Relaxed structures from a DFT study of a Si vacancy near the interface of Hf0.5Zr0.5O2/SiO2 on Si(001)

They can include metastable forms and reference structures, such as a clean host or a free molecule. Learned potentials proposed many of the starting structures, and made any amorphous part.

A periodic cell (H4Hf17O130Si121Zr16, charge -1, net moment 3 μB), relaxed in r2SCAN:
288
Lattice="10.8885 0 0 0 10.8885 0 1.0861 -0.355 38.0228" pbc="T T T"
O 2.861 2.739 0.124
O 8.324 8.12 0.184
Si 4.038 3.865 0.302
Si 9.466 9.277 0.281
Si 1.603 1.743 0.433
Si 2.013 7.066 0.404
Si 4.11 9.402 0.444
Si 7.215 6.977 0.518
Si 7.516 1.809 0.592
Si 9.189 3.589 0.623
Si 2.836 0.069 1.643
Si 0.247 8.161 1.566
Si 8.488 0.027 1.733
Si 5.679 2.791 1.673
Si 3.038 5.474 1.739
Si 8.327 5.397 1.824
Si 5.641 8.2 1.758
Si 0.115 2.779 1.868
Si 4.276 1.4 3.013
Si 9.802 6.806 3.035
Si 1.536 9.543 3.023
Si 1.572 4.172 3.097
Si 7.037 9.578 3.067
Si 9.794 1.306 3.207
Si 6.934 4.115 3.179
Si 4.352 6.813 3.153
Si 5.631 0.027 4.409
Si 2.946 2.777 4.423
Si 2.914 8.197 4.412
Si 8.4 8.172 4.397
Si 0.262 -0.035 4.516
Si 8.361 2.715 4.459
Si 0.25 5.511 4.484
Si 5.651 5.472 4.56
Si 1.615 1.393 5.809
Si 6.985 1.369 5.797
Si 9.748 4.106 5.793
Si 7.038 6.851 5.843
Si 4.292 9.531 5.798
Si 9.735 9.508 5.812
Si 4.242 4.147 5.875
Si 1.626 6.843 5.851
Si 8.354 -0.004 7.133
Si 5.64 2.745 7.146
Si 2.952 0.022 7.173
Si 0.242 2.764 7.157
Si 8.392 5.458 7.175
Si 5.601 8.141 7.191
Si 0.215 8.169 7.171
Si 3.055 5.624 7.29
Si 4.319 1.388 8.531
Si 9.724 1.375 8.471
Si 6.976 4.114 8.51
Si 1.619 4.178 8.481
Si 9.75 6.815 8.545
Si 1.596 9.51 8.514
Si 6.999 9.524 8.498
Si 3.023 8.086 9.746
Si 11.061 -0.021 9.827
Si 2.957 2.801 9.839
Si 5.56 5.51 9.776
Si 5.689 0.017 9.871
Si 8.343 2.719 9.852
Si 11.115 5.451 9.887
Si 8.354 8.176 9.879
Si 1.565 1.384 11.068
Si 4.33 9.491 11.149
Si 4.337 4.134 11.244
Si 9.689 4.092 11.19
Si 1.619 6.845 11.183
Si 6.947 6.797 11.18
Si 7.025 1.361 11.281
Si 9.704 9.537 11.26
Si 2.968 0.066 12.378
Si 11.064 2.66 12.434
Si 5.673 2.736 12.646
Si 2.967 5.519 12.588
Si 8.324 5.469 12.553
Si 5.674 8.178 12.61
Si 11.119 8.173 12.563
Si 8.331 -0.035 12.694
Si 1.536 4.049 13.709
Si 1.667 9.608 13.745
Si 4.278 1.305 13.909
Si 9.785 1.329 13.931
Si 9.727 6.819 13.914
Si 7.012 4.125 14.02
Si 4.253 6.918 14.04
Si 6.995 9.479 14.141
Si 2.631 2.515 15.054
Si 10.934 5.189 15.06
Si 0.564 0.192 15.164
Si 8.729 2.98 15.187
Si 3.281 8.773 15.217
Si 5.092 10.4 15.231
Si 5.853 5.772 15.306
Si 8.238 7.848 15.448
O 1.57 1.4 15.623
O 9.847 4.092 15.695
O 7.061 6.766 15.785
H 0.827 5.825 16.147
O 3.077 3.318 16.407
O 8.175 2.215 16.531
H 5.365 -0.052 16.633
O 11.208 10.264 16.579
O 5.115 5.413 16.725
O 2.497 8.657 16.699
O 8.911 8.111 16.946
Si 1.292 9.37 17.537
Si 2.599 3.385 17.945
O 6.488 3.583 17.944
Si 7.868 2.742 18.023
O 10.029 5.931 17.995
O 1.076 3.988 18.068
Si 5.309 4.671 18.131
Si 9.786 7.525 18.183
O 11.226 8.26 18.236
O 9.236 3.487 18.53
O 2.67 1.91 18.584
O 3.826 4.215 18.644
Si 10.514 4.513 18.628
O 1.971 10.261 18.714
O 7.466 1.529 18.993
O 5.914 5.611 19.313
Si 2.066 0.766 19.531
O 9.007 7.76 19.627
O 11.45 1.272 19.912
O 6.647 10.113 20.005
O 10.757 4.772 20.207
Si 7.526 0.579 20.28
O 9.116 0.264 20.48
Si 6.378 5.231 20.817
O 2.932 0.605 20.888
Si 10.386 1.04 21.077
O 7.835 4.597 21.089
Si 9.213 8.025 21.216
Hf 6.002 8.829 21.328
O 5.304 4.18 21.473
O 6.364 6.701 21.529
O 10.4 8.98 21.563
O 7.071 1.249 21.672
O 3.278 5.775 21.709
Zr 9.745 4.497 21.813
O 10.035 2.43 21.911
O 4.15 8.26 21.943
O 7.873 8.612 22.044
O 9.355 6.631 22.095
O 2.867 3.162 22.197
Si 3.91 4.38 22.233
O 1.556 7.688 22.198
O 11.035 0.301 22.372
Si 3.028 7.196 22.421
O 5.414 10.297 22.607
Hf 3.155 1.061 22.793
Zr 0.69 9.242 23.148
O 11.317 4.812 23.173
O 2.583 9.99 23.312
Zr 7.602 6.659 23.358
Hf 6.59 0.877 23.564
O 4.901 1.959 23.609
O 1.606 1.832 23.769
O 3.857 4.604 23.895
O 6.474 5.033 23.858
Hf 10.444 1.566 23.978
O 8.422 1.986 24.034
O 8.873 4.891 23.964
O 3.35 7.209 24.095
O 5.888 7.631 24.096
Hf 1.861 3.841 24.211
Zr 4.444 9.217 24.165
O 11.485 7.847 24.725
Zr 10.443 6.035 24.782
O 8.737 7.476 24.836
O 10.633 10.652 24.795
O 6.263 10.169 24.922
Hf 5.048 5.945 25.031
O 3.726 0.336 25.119
Zr 7.529 3.634 25.066
O 11 3.091 25.3
O 1.407 5.485 25.509
O 6.588 1.697 25.579
Zr 4.547 2.222 25.782
O 2.708 3.03 25.955
O 5.598 4.043 25.977
Hf 2.159 7.327 26.07
O 3.719 8.771 26.089
O 6.718 6.287 26.368
O 3.779 6.051 26.568
O 8.637 9.758 26.588
O 9.796 6.005 26.665
Zr 6.834 -0.239 26.809
Hf 8.313 7.593 26.842
Hf 10.54 10.452 26.844
O 1.47 0.796 26.922
O 1.276 9.131 26.935
O 8.007 3.757 26.972
Zr 3.035 10.479 26.974
O 9.942 1.481 27.117
Hf 0.932 2.734 27.207
O 4.727 0.889 27.407
O 6.523 8.806 27.627
Zr 6.503 4.933 27.948
O 1.894 6.877 28.108
O 9.963 7.929 28.114
O 7.296 1.145 28.244
O 10.4 3.933 28.267
O 2.247 3.765 28.395
Hf 8.888 2.517 28.468
O 4.908 3.658 28.493
Zr 3.36 5.476 28.566
O 8.029 6.184 28.613
Hf 9.961 5.869 28.835
O 5.217 6.41 28.924
O 10.613 10.343 28.938
O 2.779 9.709 28.963
Zr 11.714 8.52 29.066
Zr 5.617 1.886 29.276
O 0.909 1.873 29.433
O 7.3 3.476 29.479
Hf 5.78 8.337 29.467
O 5.421 10.477 29.727
O 3.732 1.503 29.959
O 11.078 6.932 30.207
Hf 2.352 2.959 30.288
O 9.256 1.884 30.357
O 2.912 5.093 30.457
O 7.384 8.202 30.464
Hf 3.618 10.365 30.605
Zr 10.887 0.494 30.678
O 9.548 4.685 30.809
O 4.423 8.476 30.977
O 0.902 9.367 30.987
O 5.836 2.528 31.331
Zr 7.918 3.26 31.501
O 1.975 0.868 31.686
O 1.042 3.686 31.728
Si 10.574 4.513 32.038
Si 7.714 8.416 32.032
O 3.49 3.362 32.164
O 7.079 4.971 32.163
Hf 11.168 7.871 32.247
O 2.399 7.219 32.345
O 9.176 7.858 32.29
O 9.881 0.126 32.396
O 7.47 9.968 32.39
Si 4.832 2.604 32.616
Zr 2.515 5.18 32.575
O 7.788 1.713 32.724
O 11.224 5.819 32.718
O 3.216 9.844 32.777
O 6.508 7.616 32.865
Si 8.4 0.258 33.03
O 4.281 1.113 32.982
Si 2.761 0.483 33.083
O 9.756 3.604 33.145
O 4.738 5.962 33.053
Hf 4.062 7.962 33.05
Si 6.386 5.963 33.202
O 5.441 3.332 33.94
O 11.194 8.733 34.025
O 1.936 0.786 34.4
O 2.441 5.231 34.529
O 8.24 0.075 34.647
O 7.196 5.848 34.608
Si 9.985 3.448 34.813
O 3.413 7.645 34.903
O 11.512 2.889 35.139
O 8.786 2.518 35.326
O 9.261 7.479 35.328
O 3.485 2.559 35.403
O 9.646 4.925 35.36
Si 1.96 1.963 35.535
Si 5.112 2.819 35.478
Si 10.752 8.161 35.466
O 6.196 1.589 35.615
Si 8.496 6.071 35.579
Si 2.447 6.489 35.555
Si 7.807 1.259 35.665
O 11.823 7.001 35.821
O 5.442 3.831 36.708
O 10.81 9.246 36.696
O 1.873 1.28 36.997
O 2.881 5.922 37.008
O 7.884 5.998 37.076
O 8.167 0.809 37.157
H 10.744 3.644 37.304
H 5.839 9.62 37.251
O 4.111 7.916 37.974

A periodic cell (H4Hf17O130Si121Zr16, charge -2), relaxed in r2SCAN:
288
Lattice="10.8885 0 0 0 10.8885 0 1.0861 -0.355 38.0228" pbc="T T T"
O 2.801 2.696 0.133
O 8.254 8.065 0.182
Si 3.994 3.799 0.339
Si 9.398 9.219 0.313
Si 1.548 1.694 0.443
Si 1.93 7.006 0.438
Si 7.141 6.929 0.53
Si 4.029 9.344 0.469
Si 7.451 1.742 0.624
Si 9.116 3.527 0.642
Si 0.146 8.092 1.619
Si 2.762 0.013 1.659
Si 5.609 2.688 1.725
Si 8.243 5.339 1.831
Si 2.991 5.425 1.755
Si 5.572 8.149 1.78
Si 8.409 10.843 1.778
Si 10.938 2.72 1.873
Si 1.459 9.492 3.035
Si 4.212 1.276 3.073
Si 1.511 4.119 3.087
Si 9.657 6.755 3.101
Si 6.954 9.507 3.134
Si 9.734 1.25 3.222
Si 6.876 4.044 3.196
Si 4.292 6.766 3.182
Si 2.878 2.705 4.403
Si 2.853 8.173 4.421
Si 8.299 2.645 4.483
Si 0.168 5.453 4.464
Si 8.225 8.086 4.541
Si 0.186 10.793 4.539
Si 5.529 10.762 4.537
Si 5.608 5.414 4.573
Si 6.924 1.29 5.825
Si 1.555 1.353 5.8
Si 4.184 4.065 5.821
Si 9.701 4.053 5.789
Si 1.544 6.796 5.793
Si 9.65 9.455 5.846
Si 4.215 9.314 5.987
Si 6.801 6.77 6.06
Si 5.621 2.736 7.143
Si 2.928 0.021 7.156
Si 0.225 2.749 7.156
Si 8.381 5.428 7.175
Si 3.1 5.67 7.153
Si 11.09 8.151 7.166
Si 8.24 10.778 7.193
Si 4.969 7.513 7.827
Si 1.668 4.218 8.416
Si 9.688 1.334 8.454
Si 4.321 1.374 8.526
Si 7.008 4.081 8.514
Si 9.74 6.813 8.541
Si 6.827 9.349 8.503
Si 1.571 9.546 8.496
Si 5.698 5.681 9.64
Si 3.198 8.248 9.613
Si 11.075 0.015 9.819
Si 8.387 2.724 9.846
Si 2.999 2.855 9.795
Si 0.289 5.485 9.841
Si 5.75 0.046 9.864
Si 8.383 8.222 9.875
Si 1.602 1.437 11.029
Si 4.407 4.258 11.122
Si 1.76 6.896 11.053
Si 9.749 4.124 11.156
Si 7.04 6.827 11.195
Si 4.383 9.583 11.169
Si 9.75 9.566 11.247
Si 7.072 1.392 11.273
Si 2.997 0.137 12.368
Si 11.111 2.699 12.409
Si 8.403 5.496 12.548
Si 3.038 5.577 12.531
Si 11.228 8.208 12.477
Si 5.722 2.829 12.566
Si 5.728 8.217 12.59
Si 8.38 -0.004 12.682
Si 1.598 4.1 13.66
Si 1.714 9.65 13.72
Si 4.333 1.39 13.858
Si 9.833 1.369 13.909
Si 9.827 6.863 13.867
Si 7.066 4.159 13.995
Si 4.31 6.965 14.021
Si 7.048 9.52 14.124
Si 2.681 2.566 15.02
Si 10.998 5.224 15.032
Si 0.611 0.232 15.139
Si 8.779 3.017 15.166
Si 3.337 8.831 15.188
Si 5.144 10.473 15.185
Si 5.918 5.811 15.278
Si 8.311 7.889 15.408
O 1.63 1.437 15.583
O 9.901 4.131 15.665
O 7.148 6.79 15.743
H 0.89 5.838 16.133
O 3.106 3.359 16.389
O 8.228 2.253 16.517
H 5.405 0.032 16.587
O 11.26 10.319 16.568
O 5.193 5.457 16.71
O 2.554 8.716 16.676
O 8.973 8.142 16.918
Si 1.344 9.416 17.515
Si 2.634 3.421 17.927
O 6.516 3.59 17.935
Si 7.907 2.766 18.008
O 10.084 5.967 17.988
O 1.111 4.017 18.067
Si 5.354 4.699 18.11
Si 9.84 7.562 18.162
O 11.279 8.302 18.215
O 9.265 3.528 18.52
O 2.707 1.95 18.582
O 3.864 4.258 18.616
Si 10.549 4.546 18.622
O 2.018 10.299 18.705
O 7.518 1.549 18.981
O 5.956 5.624 19.306
Si 2.106 0.802 19.526
O 9.056 7.793 19.608
O 0.598 1.297 19.91
O 6.678 10.132 19.991
O 10.78 4.794 20.205
Si 7.561 0.596 20.267
O 9.152 0.277 20.471
Si 6.397 5.241 20.815
O 2.968 0.636 20.885
Si 10.419 1.057 21.071
O 7.851 4.605 21.096
Si 9.235 8.04 21.204
Hf 6.021 8.845 21.312
O 5.316 4.193 21.467
O 6.377 6.711 21.526
O 10.416 8.995 21.571
O 7.104 1.26 21.662
O 3.295 5.788 21.713
Zr 9.767 4.512 21.811
O 10.059 2.445 21.905
O 4.17 8.272 21.935
O 7.89 8.622 22.024
O 9.37 6.643 22.081
O 2.879 3.18 22.2
Si 3.927 4.393 22.236
O 1.575 7.702 22.195
O 11.065 0.317 22.367
Si 3.048 7.212 22.421
O 5.453 10.298 22.596
Hf 3.172 1.078 22.798
Zr 0.71 9.255 23.148
O 11.332 4.828 23.174
O 2.603 10.004 23.3
Zr 7.614 6.669 23.352
Hf 6.615 0.887 23.556
O 4.929 1.968 23.59
O 1.62 1.848 23.774
O 3.875 4.614 23.899
O 6.487 5.044 23.863
Hf 10.459 1.58 23.973
O 8.439 2.001 24.028
O 8.885 4.904 23.96
O 3.366 7.224 24.093
O 5.905 7.64 24.097
Hf 1.877 3.855 24.217
Zr 4.461 9.234 24.164
O 11.498 7.859 24.723
O 10.645 -0.224 24.791
Zr 10.452 6.047 24.786
O 8.746 7.485 24.835
O 6.278 10.182 24.919
Hf 5.063 5.96 25.038
O 3.741 0.348 25.104
Zr 7.536 3.642 25.069
O 11.006 3.106 25.299
O 1.417 5.5 25.511
O 6.602 1.71 25.57
Zr 4.548 2.226 25.768
O 2.709 3.049 25.963
O 5.609 4.058 25.989
Hf 2.172 7.342 26.076
O 3.734 8.781 26.09
O 6.723 6.303 26.374
O 3.786 6.063 26.572
O 8.644 9.766 26.59
O 9.803 6.015 26.667
Zr 6.827 -0.229 26.812
Hf 8.319 7.606 26.844
Hf 10.546 10.462 26.842
O 1.476 0.808 26.924
O 1.282 9.14 26.937
O 8.016 3.766 26.976
Zr 3.049 10.495 26.973
O 9.948 1.491 27.117
Hf 0.935 2.744 27.205
O 4.76 0.888 27.406
O 6.534 8.813 27.636
Zr 6.505 4.937 27.95
O 1.901 6.887 28.112
O 9.966 7.934 28.121
O 7.31 1.15 28.247
O 10.404 3.942 28.271
O 2.244 3.771 28.4
Hf 8.893 2.522 28.471
O 4.901 3.686 28.515
Zr 3.367 5.477 28.571
O 8.032 6.189 28.616
Hf 9.962 5.875 28.838
O 5.218 6.42 28.927
O 10.616 10.349 28.937
O 2.778 9.717 28.97
Zr 11.716 8.524 29.071
Zr 5.616 1.891 29.265
O 0.902 1.879 29.438
O 7.298 3.476 29.479
Hf 5.775 8.344 29.47
O 5.425 10.482 29.735
O 3.727 1.508 29.947
O 11.077 6.933 30.212
Hf 2.348 2.962 30.288
O 9.252 1.884 30.362
O 2.901 5.098 30.461
O 7.374 8.191 30.47
Hf 3.622 10.371 30.609
Zr 10.882 0.494 30.679
O 9.54 4.681 30.818
O 4.419 8.48 30.987
O 11.772 9.365 30.996
O 5.828 2.526 31.335
Zr 7.909 3.254 31.504
O 1.971 0.864 31.68
O 1.034 3.683 31.734
Si 10.563 4.506 32.049
Si 7.701 8.405 32.037
O 3.484 3.361 32.164
O 7.06 4.964 32.159
O 9.162 7.844 32.293
Hf 11.153 7.87 32.259
O 9.871 0.12 32.395
O 2.383 7.219 32.355
O 7.461 9.959 32.39
Si 4.824 2.601 32.62
Zr 2.504 5.176 32.578
O 7.779 1.703 32.724
O 11.212 5.815 32.724
O 3.201 9.838 32.785
O 6.495 7.608 32.872
Si 8.392 0.248 33.032
O 4.269 1.106 32.975
O 4.719 5.957 33.048
Si 2.748 0.48 33.082
Hf 4.042 7.958 33.065
O 9.743 3.596 33.154
Si 6.366 5.953 33.2
O 5.42 3.319 33.956
O 11.154 8.726 34.041
O 1.912 0.779 34.391
O 2.43 5.213 34.53
O 8.231 0.055 34.646
O 7.168 5.825 34.607
Si 9.963 3.429 34.827
O 3.396 7.62 34.915
O 11.493 2.876 35.146
O 8.767 2.491 35.33
O 9.226 7.452 35.334
O 3.464 2.531 35.409
O 9.614 4.903 35.373
Si 1.936 1.942 35.542
Si 5.093 2.788 35.493
Si 10.715 8.138 35.481
O 6.177 1.555 35.602
Si 8.459 6.046 35.591
Si 2.421 6.465 35.568
Si 7.789 1.23 35.673
O 11.794 6.979 35.806
O 5.422 3.771 36.744
O 10.764 9.201 36.728
O 1.837 1.241 36.991
O 2.82 5.883 37.022
O 7.824 5.962 37.074
O 8.133 0.77 37.163
H 10.657 3.556 37.31
H 5.75 9.548 37.262
O 4.009 7.872 38.009

A periodic cell (H4Hf17O130Si121Zr16, charge -4), relaxed in r2SCAN:
288
Lattice="10.8885 0 0 0 10.8885 0 1.0861 -0.355 38.0228" pbc="T T T"
O 2.951 8.338 -0.004
O 2.818 2.78 0.155
O 8.275 8.16 0.21
Si 3.994 3.908 0.316
Si 9.426 9.309 0.291
Si 1.561 1.778 0.447
Si 1.96 7.103 0.417
Si 7.162 7.017 0.53
Si 4.057 9.45 0.483
Si 7.463 1.848 0.615
Si 9.133 3.63 0.657
Si 0.187 8.186 1.595
Si 2.79 0.121 1.685
Si 8.445 0.061 1.744
Si 5.627 2.841 1.7
Si 2.99 5.516 1.757
Si 5.591 8.238 1.783
Si 0.068 2.809 1.881
Si 8.254 5.437 1.852
Si 1.495 9.567 3.042
Si 4.224 1.47 3.058
Si 1.515 4.209 3.111
Si 9.71 6.848 3.073
Si 6.99 9.624 3.088
Si 9.748 1.336 3.223
Si 6.87 4.162 3.223
Si 4.303 6.847 3.181
Si 5.589 0.084 4.424
Si 2.875 8.229 4.444
Si 0.22 -0.012 4.524
Si 8.309 2.75 4.475
Si 2.893 2.853 4.479
Si 0.164 5.532 4.482
Si 8.303 8.207 4.462
Si 5.591 5.523 4.621
Si 1.568 1.42 5.818
Si 6.934 1.428 5.829
Si 9.673 4.138 5.823
Si 1.528 6.861 5.83
Si 9.687 9.543 5.825
Si 4.272 9.587 5.809
Si 4.17 4.244 5.971
Si 6.913 6.92 5.958
Si 8.323 0.034 7.138
Si 2.906 0.039 7.171
Si 5.587 2.802 7.194
Si 11.065 2.76 7.159
Si 8.324 5.5 7.217
Si 11.07 8.208 7.172
Si 2.888 5.72 7.384
Si 5.428 8.21 7.366
Si 9.726 1.343 8.491
Si 4.307 1.371 8.545
Si 1.552 4.134 8.493
Si 1.766 9.332 8.486
Si 7.006 9.552 8.503
Si 6.886 4.198 8.577
Si 9.756 6.813 8.559
Si 3.64 7.465 9.202
Si 2.957 2.788 9.845
Si 11.156 10.76 9.764
Si 5.694 -0.001 9.897
Si 8.323 2.724 9.861
Si 11.119 5.433 9.916
Si 5.441 5.645 9.908
Si 8.358 8.165 9.883
Si 1.607 1.296 11.039
Si 1.832 6.789 11.006
Si 4.383 9.27 10.982
Si 9.718 4.038 11.198
Si 7.012 6.762 11.242
Si 9.781 9.483 11.233
Si 7.059 1.319 11.285
Si 4.359 4.081 11.291
Si 3.026 -0.105 12.257
Si 11.109 2.58 12.411
Si 0.368 8.081 12.44
Si 8.377 5.4 12.577
Si 2.98 5.466 12.596
Si 5.728 8.166 12.614
Si 8.391 -0.093 12.672
Si 5.708 2.67 12.651
Si 1.564 3.977 13.701
Si 1.715 9.531 13.704
Si 4.29 1.192 13.822
Si 9.824 1.275 13.919
Si 9.824 6.774 13.86
Si 7.036 4.063 14.033
Si 4.3 6.878 14.023
Si 7.058 9.442 14.146
Si 2.665 2.425 15.018
Si 10.97 5.125 15.045
Si 0.599 0.109 15.134
Si 8.759 2.917 15.186
Si 3.329 8.725 15.204
Si 5.137 10.358 15.207
Si 5.901 5.739 15.295
Si 8.323 7.801 15.418
O 1.609 1.312 15.594
O 9.862 4.048 15.676
O 7.148 6.707 15.735
H 0.874 5.75 16.129
O 3.125 3.212 16.377
O 8.228 2.136 16.528
H 5.37 -0.041 16.598
O 11.251 10.188 16.552
O 5.161 5.415 16.72
O 2.555 8.63 16.691
O 8.988 8.04 16.919
Si 1.342 9.325 17.539
Si 2.645 3.308 17.921
O 6.549 3.568 17.865
Si 7.904 2.692 18.014
O 1.124 3.922 18.049
O 10.095 5.866 17.978
Si 5.358 4.635 18.111
Si 9.846 7.459 18.178
O 11.287 8.197 18.219
O 9.283 3.426 18.503
O 2.715 1.845 18.579
O 3.875 4.152 18.592
Si 10.563 4.449 18.634
O 1.998 10.225 18.716
O 7.445 1.507 18.987
O 5.945 5.55 19.308
Si 2.112 0.723 19.564
O 9.053 7.699 19.6
O 0.608 1.238 19.921
O 6.67 10.06 19.97
O 10.787 4.71 20.204
Si 7.553 0.517 20.256
O 9.16 0.235 20.378
Si 6.399 5.19 20.826
O 2.972 0.577 20.913
Si 10.396 1.005 21.058
O 7.852 4.535 21.057
Si 9.233 7.986 21.2
Hf 5.989 8.807 21.337
O 5.316 4.152 21.478
O 6.4 6.658 21.52
O 10.431 8.937 21.516
O 7.148 1.171 21.661
O 3.272 5.722 21.728
O 4.125 8.188 21.675
Zr 9.752 4.463 21.825
O 10.036 2.399 21.873
O 7.901 8.576 22.012
O 9.369 6.59 22.075
O 2.894 3.13 22.219
O 1.566 7.655 22.176
Si 3.934 4.35 22.266
O 10.99 0.257 22.368
Si 3.058 7.192 22.363
O 5.423 10.255 22.584
Hf 3.221 1.038 22.852
Zr 0.714 9.209 23.125
O 11.313 4.778 23.159
O 2.601 9.949 23.29
Zr 7.604 6.662 23.361
O 4.995 1.971 23.55
Hf 6.627 0.846 23.563
O 1.601 1.798 23.758
O 3.875 4.58 23.925
O 6.46 5.041 23.869
Hf 10.445 1.551 23.97
O 8.429 1.987 24.019
O 8.862 4.878 23.956
O 3.394 7.238 24.031
O 5.901 7.648 24.04
Hf 1.872 3.811 24.209
Zr 4.451 9.271 24.258
O 11.481 7.844 24.703
Zr 10.442 6.02 24.77
O 8.748 7.482 24.822
O 10.642 10.653 24.802
O 6.311 10.158 24.914
O 3.768 0.342 25.034
Hf 5.043 5.977 25.038
Zr 7.479 3.614 25.063
O 10.989 3.094 25.281
O 1.405 5.495 25.475
O 6.588 1.697 25.578
Zr 4.493 2.207 25.767
O 2.654 3.075 25.982
O 5.593 4.101 26.042
Hf 2.129 7.339 26.089
O 3.704 8.732 26.121
O 6.694 6.361 26.362
O 3.745 6.07 26.568
O 8.629 9.776 26.594
O 9.817 6.041 26.66
Zr 6.767 -0.212 26.83
Hf 8.31 7.638 26.83
Hf 10.524 10.477 26.843
O 1.243 9.148 26.937
Zr 3.066 10.528 26.948
O 1.451 0.825 26.961
O 8.012 3.791 26.953
O 9.939 1.517 27.113
Hf 0.921 2.759 27.191
O 4.81 0.838 27.427
O 6.553 8.812 27.66
Zr 6.48 4.956 27.928
O 1.832 6.877 28.107
O 9.951 7.962 28.124
O 7.351 1.152 28.251
O 10.393 3.969 28.272
Hf 8.877 2.551 28.447
O 2.215 3.8 28.414
O 4.841 3.837 28.635
Zr 3.382 5.495 28.574
O 8.032 6.205 28.596
Hf 9.962 5.908 28.811
O 5.203 6.489 28.921
O 2.754 9.717 28.967
O 10.592 10.376 28.956
Zr 11.707 8.554 29.056
Zr 5.592 1.895 29.162
O 7.274 3.498 29.447
O 0.887 1.908 29.472
Hf 5.781 8.376 29.472
O 5.414 10.495 29.753
O 3.707 1.524 29.919
O 11.044 6.981 30.233
Hf 2.35 2.994 30.276
O 9.229 1.922 30.366
O 2.845 5.164 30.478
O 7.381 8.226 30.493
Hf 3.599 10.396 30.583
Zr 10.865 0.532 30.674
O 9.523 4.703 30.826
O 4.406 8.501 31
O 0.89 9.404 31.003
O 5.819 2.579 31.326
Zr 7.872 3.28 31.457
O 1.979 0.898 31.696
O 1.026 3.705 31.744
Si 10.553 4.529 32.044
Si 7.7 8.457 32.052
O 3.476 3.406 32.164
O 7.079 5.01 32.176
Hf 11.148 7.9 32.227
O 9.158 7.903 32.339
O 9.866 0.174 32.421
O 2.369 7.261 32.371
O 7.453 10.01 32.416
Si 4.826 2.656 32.603
Zr 2.48 5.213 32.554
O 7.768 1.765 32.747
O 11.201 5.843 32.721
O 3.228 9.888 32.806
O 6.497 7.657 32.894
Si 8.384 0.309 33.037
O 4.275 1.176 33.022
Hf 4.046 7.998 33.035
Si 2.766 0.526 33.085
O 4.729 5.999 33.058
O 9.755 3.633 33.178
Si 6.374 5.999 33.202
O 5.413 3.387 33.95
O 11.182 8.759 34.035
O 1.928 0.83 34.404
O 2.428 5.266 34.535
O 7.177 5.881 34.622
O 8.22 0.124 34.664
Si 9.969 3.487 34.827
O 3.408 7.684 34.919
O 11.491 2.924 35.182
O 3.461 2.604 35.438
O 8.773 2.563 35.367
O 9.627 4.96 35.395
O 9.245 7.51 35.358
Si 1.942 1.996 35.542
Si 5.086 2.869 35.476
Si 2.44 6.526 35.549
Si 10.742 8.188 35.467
O 6.173 1.643 35.628
Si 8.473 6.104 35.588
Si 7.783 1.308 35.673
O 11.814 7.037 35.845
O 5.407 3.869 36.727
O 10.783 9.27 36.712
O 1.851 1.303 37.006
O 2.866 5.965 37.018
O 7.848 6.038 37.087
O 8.117 0.856 37.178
H 10.687 3.697 37.342
H 5.786 9.662 37.287
